Simulation summary

| compound | case | functional | remark | thermochemical onset at 0 K [eV] |
|---|---|---|---|---|
| gas-phase dissociative electron attachment e⁻ + SiMeI2 → SiI2⁻ + CH3 | - | r2SCAN-D4//ωB97X-D3(BJ) | not checked against measurements | 0.26 |
| the gas-phase dissociative electron attachment e⁻ + PH2(SH) → PH(SH) + H⁻ | - | CCSD(T)//ωB97X-D3(BJ) | not checked against measurements | 2.46 |
| electron-impact fragmentation of WO₂I₂ gas into the cation WO₂I⁺ and the atomic anion I⁻ | - | B2GP-PLYP-D3(BJ)//ωB97X-D3(BJ) | not checked against measurements | 9.44 |
| e + GaBr₃(pyridine) → GaBr₃⁻ + pyridine (dissociative attachment, gas phase) | py: pyridine | ωB97M-V//ωB97X-D3(BJ) | not checked against measurements | -0.63 |
| gas-phase dissociative electron attachment e⁻ + ZrCpBr → ZrBr⁻ + Cp | - | ωB97M-V//ωB97X-D3(BJ) | not checked against measurements | 3.82 |
| gas-phase dissociative electron attachment e⁻ + GaH3(NHMe2) → GaH2(NHMe2)⁻ (as loosely held pieces) + H | - | PBE0-D3(BJ)//ωB97X-D3(BJ) | not checked against measurements | 2.86 |
| the gas-phase dissociative ionization e⁻ + MoO2S → MoOS⁺ + O + 2 e⁻ | - | PBE0-D3(BJ)//ωB97X-D3(BJ) | not checked against measurements | 14.00 |
| gas-phase dissociative electron attachment e⁻ + EtC≡CEt → CH3CHCCCH2CH3⁻ + H | parent molecule: 3-hexyne | CCSD(T)//ωB97X-D3(BJ) | not checked against measurements | 3.11 |
| dissociative (e,2e) reaction of gas-phase CrF₄ leading to neutral CrF₃ and the F⁺ ion | - | CCSD(T)//ωB97X-D3(BJ) | not checked against measurements; some of this molecule's thresholds have a large triples correction | 21.12 |
| the gas-phase dissociative ionization e⁻ + SiMe3(nPr) → SiMe3 + nPr⁺ (rearranged) + 2 e⁻ | - | PBE0-D3(BJ)//ωB97X-D3(BJ) | not checked against measurements | 10.81 |
| SiH₃O⁻ + TaCl₄ fragmentation channel in DEA to gaseous TaCl₄(OSiH₃) | - | B2GP-PLYP-D3(BJ)//ωB97X-D3(BJ) | not checked against measurements | 1.74 |
| gas-phase ion-pair formation e⁻ + RhMeCl2 → RhMeCl⁺ + Cl⁻ + e⁻ | - | ωB97M-V//ωB97X-D3(BJ) | not checked against measurements; a ground state's spin is unsure | 8.05 |
| gas-phase dissociative ionization e⁻ + AlCl3(thf) → AlCl3 + THF⁺ + 2 e⁻ | thf: tetrahydrofuran | PBE0-D3(BJ)//ωB97X-D3(BJ) | not checked against measurements | 10.61 |
| the gas-phase dissociative ionization e⁻ + BH3(CO) → BH3 + CO⁺ + 2 e⁻ | - | ωB97M-V//ωB97X-D3(BJ) | not checked against measurements | 15.27 |
| dissociative (e,2e) ionization of gas-phase P(CF₃)₂ to CF₃⁺ and neutral P(CF₃) | - | PBE0-D3(BJ)//ωB97X-D3(BJ) | not checked against measurements | 11.75 |
| the gas-phase dissociative ionization e⁻ + AlBr3(C2H4) → AlBr3⁺ + C2H4 + 2 e⁻ | - | B2GP-PLYP-D3(BJ)//ωB97X-D3(BJ) | not checked against measurements | 10.91 |